First-principles data

Crystal & Space group & Functional & Calculated energy band gap [eV] \\
\hline
Hf2WNi & P4/mmm & GGA-PBEsol & 0.00 \\
PbSe2O6 & No. 14 & r²SCAN & 1.87 \\